Simulation summary

Q: What does r2SCAN-D4/SMD//B3LYP-D4 give for cleavage of the Si–C bond in Si(OH)3-CH3, a molecular model of low-k organosilicate glass, by the F⁻ ion in water (1 further explicit water, etchant at 1 mol/L, associative path) (remark: this method missed its lab check; B3LYP-D4 and ωB97M-V disagree, so the saddle may be misplaced; with so few waters the barrier may be far off)?
A: The activation free energy at 25 °C (largest rise from the reactants or any earlier minimum) is 130.3 kJ/mol and the per-bond log10 TST rate (rate in s⁻¹) for 1 M etchant at T = 25 °C is -10.0.

Task: estimate the r2SCAN meta-GGA result for interstitial Ti in InAlP2 [P-4m2] (remark: this charge state isn't settled).
Answer: Q_Bader(Ti), q = -1 0.90 e

Q: What does r2SCAN meta-GGA give for F-decorated O vacancy near the interface of amorphous La2O3 on amorphous SiO2 (3.1 Å into the amorphous La2O3 from interface 1) (remark: one site in one model; a lower structure may be missing; not checked against measurements)?
A: The E_B, positive when bound, relative to interstitial F 5.2 Å deep in amorphous La2O3, E_F = E_VBM of amorphous La2O3 is 0.49 eV and the E_bind (> 0 if bound) relative to interstitial F 5.2 Å into amorphous La2O3, E_F at mid-gap (a-La2O3) is 0.49 eV.

Task: estimate the r2SCAN+rVV10 result for a Cl atom (in Cl5Si2; bonded to Si; one of 5 alike) of reacted Si2Cl6 (split into Cl5Si2 (on As) and Cl (on Ga)) on bare, unpassivated (110) GaAs (coverage 0.74 per nm²) (remark: other products may be lower).
Answer: d(Cl–Si) 2.03 angstrom and height above the topmost non-hydrogen atom of the adsorbate-free surface 3.9 angstrom